First-principles data

[HSEsol] Al1 As5 In5 P1 in Pm (remark: doubtful: it includes the strain energy of another functional's geometry): energy of mixing from In6PAs5 and Al6PAs5 in the Pm structure = 11.03 meV/atom
[HSEsol] Al5 As5 In1 P1 in Pm (remark: doubtful: it includes the strain energy of another functional's geometry): energy of mixing from In6PAs5 and Al6PAs5 in the Pm structure = 10.72 meV/atom